Calculated properties

Crystal & Space group & Method & Result \\
\hline
HfCuSn & #186 & mBEEF & formation energy -0.35 eV per atom \\
K2ThBr6 & P-31m & PET-OMat-S+D3(BJ) (machine-learned potential) & elastic constant C44 2.02 GPa; highest zone-centre vibration of the computed cell 175.0 cm⁻¹; Poisson's ratio (Hill average) 0.323 \\